With r2SCAN+rVV10, we obtain for a surface C atom (bonded to 3 Si, and to Ga of the adsorbate; level with the adsorbate-free surface's top heavy atom) beside reacted GaMe3 (split into C2H6Ga (on C) and CH3 (on Si)) on non-passivated (11-20) surface of 4H-SiC (adsorption density 0.93 nm⁻²) (remark: other products may be lower) a distance from C to its nearest bonded Si neighbour of 1.82 Å, a longest C–Si bond of 1.90 Å and a surface–adsorbate C–Ga bond length of 2.01 Å.